{"formula": "FeN4 (110)", "sg": "P-1, triclinic", "case": "7.1 Å slab", "xc": "DFT-LDA", "work function [eV]": 5.6}
{"formula": "RhNiF6", "sg": "P312, trigonal", "case": "neutral F self-interstitial, 24 atoms per supercell", "xc": "HSE06 hybrid DFT", "calculated gap between filled and empty levels [eV]": 1.960, "net spin moment of the cell [μB]": 8, "largest spin moment on one atom [μB]": 1.794}
{"formula": "rhombohedral NbLiO3", "sg": "R3c, rhombohedral", "case": "substitutional Sb impurity at the Li site, 1 of 8 replaced", "xc": "DFT (PBEsol)", "remark": "doubtful: the moment doesn't fit the electron count, so bands are partly filled on this k-mesh", "net spin moment of the cell [μB]": 0.722, "largest spin moment on one atom [μB]": 0.085}
{"formula": "AlGaSe2", "case": "substitutional Bi impurity at the Se site (next to 3 Ga) in a sheet, dopant: Bi, 25%", "xc": "r2SCAN meta-GGA", "height between the outermost atoms [Å]": 5.338, "mean distance from the doped site to its 3 nearest neighbours [Å]": 2.811, "change in area per atom [%]": 0.888}
{"formula": "CuPdTe4", "sg": "P2/m, monoclinic", "case": "neutral H in an interstitial position, 24 atoms per supercell", "xc": "r2SCAN meta-GGA", "density of states within about 0.4 eV of the Fermi level [states/eV per atom]": 0.490}
{"formula": "Nb2ZrSnS8", "sg": "P3m1, trigonal", "case": "substitutional Cu impurity at the Sn site, 1 of 4 replaced", "xc": "vdW-DF2", "density of states within about 0.4 eV of the Fermi level [states/eV per atom]": 0.441}
{"formula": "Ta4GaAlC2", "sg": "P-6m2", "case": "B substituting for C, 1 in 8", "xc": "r2SCAN meta-GGA", "substitution energy [eV]": 0.1}
{"formula": "Y2Ir4GaGe3", "sg": "P-4m2", "case": "neutral Ir vacancy (site 3 of 3), 30-atom cell, from the pure elements", "xc": "SevenNet-l3i5 (machine-learned potential)", "formation energy [eV]": 1.0}
{"formula": "MoTa6", "case": "thin film exposing the (10-11) face, ~8 Å slab cut parallel to the {653} planes of the cubic parent structure", "xc": "vdW-DF2", "work function [eV]": 3.6}
{"formula": "BaPdO3", "sg": "C2/m", "xc": "DFT (PBEsol)", "remark": "doubtful", "mean electron effective mass [electron masses]": 1.07}
{"formula": "Hf5ZrGa2O2", "sg": "Amm2", "xc": "SevenNet-l3i5 (machine-learned potential)", "volume [Å³ per atom]": 17}
{"formula": "MgCd2S2Te", "sg": "P3m1", "case": "(11-20) surface, 10.6 Å film", "xc": "PBEsol+D3", "calculated smallest direct gap [eV]": 1.429}
{"formula": "AsP", "case": "substitutional Zn impurity at the As site in a sheet, 1 of 16 replaced", "xc": "HSE06 hybrid DFT", "remark": "doubtful: a missing or small moment may come from starting with too little spin, or none", "substitution energy [eV]": 1.2}
{"formula": "Co2La2Ge2N", "sg": "C2/m, monoclinic", "xc": "SevenNet-0 (machine-learned potential)", "shear modulus (Hill average) [GPa]": 24.71, "Young's modulus (Hill average) [GPa]": 67.06, "Poisson's ratio (Hill average)": 0.357, "longitudinal speed of sound in a polycrystal [km/s]": 3.932, "transverse speed of sound in a polycrystal [km/s]": 1.854, "elastic Debye temperature [K]": 235.7}
{"formula": "NbTaAl2O8", "sg": "Cm, monoclinic", "case": "substitutional P impurity at the O site (site 6 of 8), dopant: P, 4.17%", "xc": "DFT (PBEsol)", "net spin moment of the cell [μB]": 1, "largest spin moment on one atom [μB]": 0.280}
{"formula": "HfIn2Se3", "sg": "P21/m, monoclinic", "case": "two-dimensional crystal, thickness of 2 layers", "xc": "N12", "ionization potential [eV]": 3.7}
{"formula": "Pb2AlZr5 (101)", "sg": "I4/mcm, tetragonal", "case": "7.4 Å slab", "xc": "HSE06 hybrid DFT", "remark": "doubtful: it includes the strain energy of another functional's geometry", "surface energy [J/m²]": 1.6}
{"formula": "CuAg9", "sg": "P4/m, tetragonal", "xc": "HSE06 hybrid DFT", "remark": "doubtful: it includes the strain energy of another functional's geometry", "formation energy [eV per atom]": 0.0}
{"formula": "Hg3CdTe4", "sg": "P-4m2, tetragonal", "case": "substitutional Zn impurity at the Hg site (site 2 of 2), 1 of 12 replaced", "xc": "HSE06 hybrid DFT", "remark": "doubtful: it includes the strain energy of another functional's geometry", "substitution energy [eV]": -0.6}
{"formula": "K2ZrTaO6", "sg": "Fm-3m", "case": "Nb substituting for Zr, 1 in 4", "xc": "r2SCAN meta-GGA", "substitution energy [eV]": -0.5}
{"formula": "D019 Co3Ti (0001)", "case": "8.2 Å slab", "xc": "r2SCAN meta-GGA", "remark": "doubtful", "surface energy [J/m²]": 2.1}
{"formula": "Zn2CdS2Se (10-10)", "sg": "P63mc, hexagonal", "case": "6.8 Å slab", "xc": "HSEsol", "calculated band gap [eV]": 2.7}
{"formula": "AlReMn", "sg": "I4mm, tetragonal", "xc": "SOGGA", "density of states within about 0.4 eV of the Fermi level [states/eV per atom]": 0.569, "energy of mixing from Mn2Al and Re2Al in the I4/mmm structure [meV/atom]": 4.641}
{"formula": "ZrS2Br2", "case": "neutral S vacancy (site 2 of 2) in a sheet, 30 atoms per supercell", "xc": "HSE06 hybrid DFT", "remark": "doubtful", "electron affinity [eV]": 4.3}
{"formula": "K2RbTeH", "sg": "P4/mmm, tetragonal", "xc": "DFT-LDA", "calculated widest gap near the Fermi level [eV]": 2.465, "calculated gap between filled and empty levels [eV]": 2.465}
{"formula": "NiAs-type NbS", "sg": "P63/mmc", "case": "(10-10) surface, 16.9 Å film", "xc": "HSE06 hybrid DFT", "work function [eV]": 4.0}
{"formula": "Ga3Au4ScSr2", "sg": "P-4m2, tetragonal", "xc": "HISS", "density of states within about 0.4 eV of the Fermi level [states/eV per atom]": 0.436}
{"formula": "Rh3Pt", "sg": "P63/mmc", "case": "(0001) surface, 6.6 Å film", "xc": "DFT-LDA", "remark": "doubtful: it includes the strain energy of another functional's geometry", "surface energy [J/m²]": 2.4}
{"formula": "GaIr2Ca2", "sg": "Immm, orthorhombic", "xc": "vdW-DF-C09", "density of states within about 0.4 eV of the Fermi level [states/eV per atom]": 0.492}
{"formula": "MgYPdAu", "sg": "F-43m", "case": "(110) surface, 4.8 Å film", "xc": "rMS-RPBEl", "work function [eV]": 3.0}
{"formula": "SrLi2Na2P2", "sg": "R-3m, rhombohedral", "case": "neutral P vacancy, 49 atoms per supercell", "xc": "DFT (PBEsol)", "remark": "doubtful", "net spin moment of the cell [μB]": 0.250, "largest spin moment on one atom [μB]": 0.006}
{"formula": "Al7GaP4As4", "sg": "P1, triclinic", "case": "neutral Al vacancy (site 6 of 7), 32 atoms per supercell", "xc": "Hartree-Fock", "remark": "doubtful: the moment doesn't fit the electron count, so bands are partly filled on this k-mesh", "net spin moment of the cell [μB]": 2, "largest spin moment on one atom [μB]": 0.428}